First-principles data

1. CdY2Cu2 (P4/mbm), on the lattice of MgY2Cu2: AM05 calculated electronic band gap 0.00 eV
2. WSnPtS6 (P3m1): HSE12s calculated electronic band gap 0.00 eV
3. intermetallic TiZn2Al5 (C2/m, monoclinic): HSE06 hybrid DFT calculated electronic band gap 0.00 eV
4. cubic perovskite potassium nickel trifluoride: PBEsol+U calculated electronic band gap 4.29 eV; vs experiment: band gap 6.2 eV (cubic perovskite, approximate value)